DFT results

Crystal & Space group & System & Theory & Remark & Result \\
\hline
SnCa2TeO6 & C2/m & biaxially strained by +0.5% in the (001) plane & PBE & - & lattice constant a 10.03 Å; lattice constant b 5.870 Å; lattice constant c 5.745 Å; density 5.059 g/cm³; mean distance to the nearest neighbour 2.159 Å; shortest distance from Sn to its first shell of neighbours 2.098 Å \\
HgSrPBr & Pmm2 & - & PBE+D3(BJ) & - & hole mass (harmonic mean over directions) 0.965 m_e; shear modulus (Hill average) 12.97 GPa; Young's modulus (Hill average) 33.06 GPa; Poisson's ratio (Hill average) 0.274; longitudinal speed of sound in a polycrystal 2.713 km/s \\
AlAgLi2N2 & Pmn21 & under 12 GPa & PBE & doubtful: the gap is so narrow that the bands may be inverted & electron effective mass 0.37 electron masses \\
CdZnSSe & P3m1 & -0.75% biaxial strain in the (0001) plane & r²SCAN & - & lattice constant a 4.029 Å; lattice constant c 13.54 Å; density 5.038 g/cm³; mean distance to the nearest neighbour 2.448 Å; shortest distance from Zn to its first shell of neighbours 2.323 Å; longest distance from Zn to its first shell of neighbours 2.465 Å \\
AgTlBi2O7 & I-4m2 & at 2.5 GPa & AM05 & - & volume 15.1 Å³ per atom \\
CuAuRb6O2 & P-6m2 & - & PBE+D3(BJ) & - & computed smallest direct gap 1.043 eV \\
AgRb2SbCl6 & Fm-3m & biaxially strained by +2.4% in the (111) plane & PBE0@PBE & - & computed band gap 2.89 eV \\
ordered Sn0.25Ge0.25Si0.5O2 & P1 & - & PBE & - & volume 17.7 Å³ per atom \\